Calculated properties

[r²SCAN] YSc4Ir5 (space group P4/mmm), +0.8% biaxial strain in the (001) plane (remark: doubtful: the k-mesh, or the interpolation on it, may be too coarse): cell length a = 3.204 angstrom, c-axis lattice parameter = 16.99 angstrom, shortest bond length from Y to its first coordination sphere = 2.976 angstrom, first-shell Y bond distance (max.) = 3.524 angstrom, out-of-plane strain ε⊥ for the (001) orientation = -0.498 %